Computed values

thermal ALD of Ir on Ir(211) using Ir(acac)3 and N2H4, doses: 10 Pa for 2 s then 100 Pa for 10 s, with 5 s purges, acac: acetylacetonate by a mean-field microkinetic model on rev-vdW-DF2 (worse than guessing on published processes) (remark: this model missed its lab check; every site acts as a step edge in the model; the model has no sink for the precursor's carbon, so any that stays limits growth; self-limited growth) → net Ir deposition per ALD cycle at 400 °C 0.81 atoms/nm²